Computed values

At the ωB97X-D3(BJ) level, gaseous V(vinyl)4⁺ (triplet, rearranged, cation of: tetravinylvanadium) shows a ZPVE of 4.658 eV.
According to ωB97X-D3(BJ), gaseous Co(SiH3)(CO)3⁻ (doublet, rearranged, anion of: tricarbonyl(silyl)cobalt) has a ZPVE of 1.336 eV.